DFT results

defect chalcopyrite CdGa2Se4 by HSE06+D3 -> computed smallest direct gap 2.50 eV, density ρ 5.45 g/cm3, energy relative to competing phases -17 meV per atom [experiment: smallest direct gap = 2.5 eV (direct, photoconductivity), density = 5.32 g/cm³ (defect chalcopyrite)]
CaPbTeO6 (space group P312) by r2SCAN+rVV10 -> volume 13.8 Å3/atom
PON (space group P-4, No. 81) by r2SCAN -> self-trapping energy E_ST of a hole 0.75 eV, hole polaron level above the VBM 1.76 eV
Nb12Os4O (niobium osmium oxide) (space group R32, No. 155), nonmagnetic calculation by r2SCAN -> ΔH_f -0.38 eV/atom
MgIr3B2 (space group I-4m2) by r2SCAN -> net spin moment 0.00 μB/atom
scheelite LiYF4 by HSE06 -> computed VBM–CBM gap 10.41 eV [experiment: band gap = 10.3 eV (scheelite, single crystal)]
Ba-Pt compound Ba2Pt (space group R-3m, No. 166) by r2SCAN+rVV10 -> volume 44.4 Å3/atom
Na3POS3 (space group R3m, No. 160) by r2SCAN -> computed VBM–CBM gap 3.05 eV